First-principles data

DFT (PBEsol) predicts that In6AlP3Sb4 (R3m) (at a pressure of 0.5 GPa) has a lowest zone-centre optic mode frequency (negative when imaginary) of 21.71 cm^-1.
GFN1-xTB (tight binding) predicts that the tin carbide Sn7C (P-43m) ((001)-plane biaxial strain: -4.5%) has a lowest zone-centre optic mode frequency (negative when imaginary) of -73.69 cm^-1.
SevenNet-l3i5 (machine-learned potential) gives TiSe (P63/mmc) (+2.4% biaxial strain in the (0001) plane, other dimensions held) a lowest zone-centre optic mode frequency (negative when imaginary) of 142.8 cm^-1.
SevenNet-0 (machine-learned potential) predicts that the hafnium zirconium nitride HfZr3N4 (Cmmm) has a lowest zone-centre optic mode frequency (negative when imaginary) of 81.48 cm^-1.
DFT (PBEsol) predicts that the magnesium cadmium mercury arsenide Mg4CdHgAs4 (Pm) has a lowest zone-centre optic mode frequency (negative when imaginary) of 20.07 cm^-1.
PET-MAD-S 1.6 (machine-learned potential) predicts that the lithium copper nitride Li2CuN (P3m1) has a lowest zone-centre optic mode frequency (negative when imaginary) of 106.5 cm^-1.
SevenNet-l3i5 (machine-learned potential) predicts that the barium aluminum hafnium oxide BaAl2HfO6 (I-42m) has a lowest zone-centre optic mode frequency (negative when imaginary) of -207.7 cm^-1.
DFT (PBE) predicts that the yttrium scandium indium nitride Y2ScInN4 (I4/mmm) ((110)-plane biaxial strain: +1%) has a lowest zone-centre optic mode frequency (negative when imaginary) of 73.63 cm^-1.
MACE-MPA-0 (machine-learned potential) predicts that CoNiB (Ima2) has a lowest zone-centre optic mode frequency (negative when imaginary) of 137.1 cm^-1.
DFT (PBE) gives SiGe (P-3m1) ((0001)-plane biaxial strain: +3%) a lowest zone-centre optic mode frequency (negative when imaginary) of 48.58 cm^-1.
PET-OMat-S+D3(BJ) (machine-learned potential) gives a sheet of MgCl2 (on the lattice of MgBr2) a lowest zone-centre optic mode frequency (negative when imaginary) of 144.9 cm^-1.
r²SCAN+D4 predicts that zinc-blende CdS ((001)-plane biaxial strain: +3%) has a lowest zone-centre optic mode frequency (negative when imaginary) of 215.9 cm^-1, an average high-frequency dielectric constant of 5.532 and a directionally averaged long-wavelength refractive index of 2.352. In the lab, unstrained CdS (hawleyite, F-43m) shows a refractive index of 2.5 (at 589 nm). In the lab, unstrained CdS (zincblende, F-43m) shows an electronic permittivity of 5.27.
PET-OMat-S (machine-learned potential) gives wurtzite CdTe (P63mc) ((0001)-plane biaxial strain: +3%) a lowest zone-centre optic mode frequency (negative when imaginary) of 28.89 cm^-1.
MACE-MPA-0 (machine-learned potential) predicts that Na (P63/mmc) has a lowest zone-centre optic mode frequency (negative when imaginary) of 55.59 cm^-1.
DFT (PBEsol) predicts that AlB2-type TaB2 has a lowest zone-centre optic mode frequency (negative when imaginary) of 411.4 cm^-1.
PET-OMAD-S (machine-learned potential) gives NbPtSi2 (Pmmm) a lowest zone-centre optic mode frequency (negative when imaginary) of 47.37 cm^-1.